formula & space group & case & method & remark & VBM depth below vacuum [eV] & experiment \\
\hline
Ti$_{2}$GeO$_{6}$ & P4$_{2}$/mnm & (001) surface, 4.4 Å slab & TASK & - & 5.05 & - \\
ZnO & Pnma & (001) surface, 5.2 Å slab & HLE16 & - & 7.00 & ZnO (P63mc): ionisation energy 8 eV (approximate) \\
ScAlO3 & - & (010) film, about 8 Å thick (on the ordered crystal's own axes), with Y for the outermost Sc & DFT-LDA & - & 5.06 & - \\
In$_{4}$ScN$_{5}$ & I4/m & (100) surface, 14.6 Å slab & HSE06 hybrid DFT & - & 4.71 & - \\
Sn$_{4}$HfSSe$_{9}$ & - & atomically thin sheet & HISS & doubtful & 6.77 & - \\
Sb$_{2}$Te$_{3}$ & P$\bar{3}$m1 & atomically thin sheet, 2 layers thick & HISS & - & 5.13 & - \\
YBr$_{3}$ & - & atomically thin sheet & r2SCAN meta-GGA & - & 7.93 & - \\
IrAsTe & Pca2$_{1}$ & (010) surface, 6.2 Å slab & GGA-PBEsol & - & 5.09 & - \\
BiCaO$_{2}$Cl & P2$_{1}$/m & (001) surface, 14.9 Å slab & r2SCAN meta-GGA & - & 5.07 & - \\
HgCdOSe & Pca2$_{1}$ & (100) surface, 10.0 Å slab & HSE12s+SOC & doubtful: this k-mesh is coarse for a metal & 5.92 & - \\
SnPtS2Se2 & - & neutral Sn vacancy in a sheet, 36-atom cell & r2SCAN+D3(BJ)-ATM & doubtful & 5.49 & - \\
InScYN$_{3}$ & P4/nmm & (100) surface, 9.9 Å slab & HSE06 hybrid DFT & - & 4.14 & - \\
Al2BP3 & - & (100) film, about 7 Å thick (on the ordered crystal's own axes) & TASK & - & 5.79 & - \\
La$_{2}$LiO$_{3}$H & Immm & (010) surface, 9.3 Å slab & BLYP+D3 & - & 3.37 & - \\
WSi$_{3}$C$_{4}$ & Cm & (010) surface, 6.2 Å slab & r2SCAN meta-GGA & - & 4.59 & - \\
AuLaS$_{2}$ & C2/m & (010) surface, 6.9 Å slab & GGA-PBEsol & - & 4.81 & - \\
KLi2LuSb2 & P-3m1 & (11-20) surface, 11.5 Å film & HSEsol & - & 3.92 & - \\
TaO$_{2}$ & I4$_{1}$/a & (110) surface, 6.8 Å slab & GGA-PBEsol & - & 4.29 & - \\
Al$_{4}$InP$_{4}$As & R3m & (11$\bar{2}$0) surface, 7.9 Å slab & HLE16 & - & 6.90 & - \\
AlBN2 & R3m & (11-20) surface, 7.1 Å film & HSE06 hybrid DFT & - & 5.57 & - \\
Bi$_{2}$Te$_{2}$Se & P2$_{1}$/m & (010) surface, 6.5 Å slab & TM & doubtful: the cell's symmetry or starting geometry may have kept it from a lower structure & 4.96 & - \\
Ga$_{4}$In$_{2}$Te$_{5}$Se & - & atomically thin sheet & EV93 & doubtful & 4.82 & - \\
InGaTe2 & P-3m1 & sheet, 3 layers & optB88-vdW & doubtful & 5.07 & - \\
ReTe$_{2}$ & - & Va$_\text{Te}^{×}$ center (site 3 of 4) in a sheet, periodic cell with 36 atoms & HISS & doubtful & 4.94 & - \\